Simulation summary

We ran r2SCAN with HSE06 band edges on a chromium substitutional on gallium in monoclinic GaAlO$_3$ and found that its transition level above valence band (0/-1) is 4.60 eV and its transition level below conduction band (0/-1) is 0.54 eV.

When a sulfur substitutional on nitrogen in YSi$_3$N$_5$ (P2$_1$2$_1$2$_1$, no. 19) (Wyck. 4a, frac. coords. 0.18 0.7 0.7) is calculated with HSE06, the transition level above valence band (+1/-1) is 3.95 eV and the transition level below conduction band (+1/-1) is 1.19 eV.

We ran r2SCAN with HSE06 band edges on antisite lithium on the indium sublattice in Li$_4$InAsO$_6$ (C2, no. 5) and found that its transition level above valence band (-1/-2) is 1.92 eV and its transition level below conduction band (-1/-2) is 2.97 eV.

We ran r2SCAN+rVV10 with HSE06 band edges on In on Cd's site in Cd3Te2Se (Cc) (site 4a at 0.0 0.24 0.52) and found that its transition level above valence band (+1/0) is 1.46 eV and its transition level below conduction band (+1/0) is 0.01 eV.